Calculated properties

P at the C position in W₂HfC₂ (space group R3̄m) (substituted fraction x = 1/14) was studied in DFT (PBEsol), where its substitutional energy equals 1.42 eV.